Simulation summary

[SOGGA] cubic Lu8CNO6 (#225): electronic DOS in a window of about ±0.4 eV centered on the Fermi energy = 0.271 states/eV per atom
[HSEsol] MgCdSSe (Pmn21): calculated lowest direct bandgap = 2.283 eV
[mTASK] tetragonal Ti5InGa2 (#140), neutral gallium monovacancy (V_Ga), 32-atom simulation cell: electronic DOS in a window of about ±0.4 eV centered on the Fermi energy = 0.913 states/eV per atom
[HSE06 hybrid DFT] HfRh4Ga3 (P4/mmm), Si substituting for Ga (site 2 of 3), 1 in 12: electronic DOS in a window of about ±0.4 eV centered on the Fermi energy = 0.274 states/eV per atom
[r2SCAN meta-GGA] monoclinic B3PAsSb(010) surface (#8), film thickness 3.4 Å: surface energy σ = 1.05 J/m^2
[r2SCAN+D3(BJ)-ATM] AlSeO4F (P-1), neutral F interstitial, 28-atom cell, from the pure elements: formation energy E_f = 1.07 eV
[HSE06 hybrid DFT] ZrCoCu2 (I4/mmm), neutral Co-on-Cu antisite, 36-atom cell: electronic DOS in a window of about ±0.4 eV centered on the Fermi energy = 0.240 states/eV per atom
[r2SCAN meta-GGA] trigonal CaMgTe2O8 (#164): average electron effective mass = 0.44 m_e
[PBEsol+DMFT] orthorhombic Mn2Zn5Ga (#55), substitutional indium impurity at the gallium site (In_Ga), 1 out of 4: largest screened d-shell local moment in the paramagnetic phase = 2.346 μB, largest instantaneous d-shell magnetic moment = 2.788 μB
[DFT-LDA] AlB2-type MgB2 (P6/mmm), Zr substituting for Mg, 6.25% Zr: electronic DOS in a window of about ±0.4 eV centered on the Fermi energy = 0.209 states/eV per atom
[DFT (PBEsol)] orthorhombic NpAl4(100) surface (#74), film thickness 4.4 Å (remark: not the ground state; doubtful): electronic DOS in a window of about ±0.2 eV centered on the Fermi energy = 1.984 states/eV per atom, spin polarisation near the Fermi level = 63.90 %
[r2SCAN meta-GGA] BaGeOsO6 (P312): calculated maximum gap around the Fermi energy = 1.218 eV, calculated energy gap between occupied and unoccupied states = 0.221 eV
[r2SCAN meta-GGA] orthorhombic Sr2HgAsSb(100) surface (#36), film thickness 6.9 Å: ionization energy = 4.06 eV
[DFT (PBEsol)] monoclinic TlIn4I5 (#12), substitutional cadmium impurity at the indium site (Cd_In) (site 2 of 2), 1 out of 12: ΔE_sub = 0.84 eV
[HSE06 hybrid DFT] tetragonal Ca8As5Se (#82), neutral calcium monovacancy (V_Ca) (site 1 of 2), 28-atom simulation cell: electronic DOS in a window of about ±0.4 eV centered on the Fermi energy = 0.362 states/eV per atom
[mBEEF] bismuth selenide bromide (BiSeBr), nanosheet (remark: doubtful): ionization energy = 7.03 eV